First-principles data

Pt-Ni-Cu-Al compound PtNi2CuAl2 (P4mm), (1 1 0)-oriented surface, 6.2-Å-thick slab by WC => work function φ 4.93 eV
VCo3 (P63/mmc), (0001) surface, 18.0 Å film by DFT-PBEsol (remark: doubtful) => work function φ 5.15 eV
Ir-In-Al compound Ir3InAl2 (P4/mmm), (1 1 0)-oriented surface, 6.3-Å-thick slab by DFT-HSE06 => work function φ 4.84 eV
lanthanum copper cobalt phosphide LaCuCoP2 (I-4m2), (1 0 0)-oriented surface, 3.9-Å-thick slab by DFT-HSE06 => work function φ 4.04 eV
osmium disilicide(1 1 0) (Cmce), 9.5-Å-thick slab by r2SCAN+rVV10 (remark: doubtful) => work function φ 4.94 eV
Y2PdCuAl4 (Amm2), (010) surface, 4.2 Å film by AM05 => work function φ 3.34 eV
Fe-Co-Pd compound Fe4Co3Pd (I4/mmm), (1 0 0)-oriented surface, 5.8-Å-thick slab by DFT-PBEsol => work function φ 4.84 eV
LaCo2Zn5, (010) film, about 7 Å thick (on the ordered crystal's own axes) by DFT-HSE06 (remark: doubtful) => work function φ 3.91 eV
Mg-Rh-In compound Mg5Rh4In (P4/mmm), (1 1 0)-oriented surface, 8.8-Å-thick slab by BEEF-vdW => work function φ 4.40 eV
Ca2Cu3Zn (P63/mmc), (10-10) surface, 13.8 Å film by WC => work function φ 1.59 eV
tantalum tungsten nitride Ta2WN3 (P-6m2), (11-20)-oriented surface, 4.4-Å-thick slab by r2SCAN+SOC => work function φ 4.20 eV
AgSn2Bi (P21/m), (010) surface, 13.0 Å film by TASK => work function φ 4.09 eV
lanthanum oxide LaO3 (Cmcm), (0 0 1)-oriented surface, 6.2-Å-thick slab by DFT-HSE06 => work function φ 4.06 eV
copper platinum antimonide CuPtSb (Cmce), (0 1 0)-oriented surface, 12.0-Å-thick slab by DFT-PBEsol => work function φ 4.71 eV
Ba-Ca-Zn compound BaCaZn (P4/mmm), (1 1 0)-oriented surface, 10.9-Å-thick slab by r2SCAN+SOC => work function φ 2.59 eV
Co-Pt compound CoPt2 (I4_1/amd), (1 1 0)-oriented surface, 8.0-Å-thick slab by DFT-r2SCAN => work function φ 4.82 eV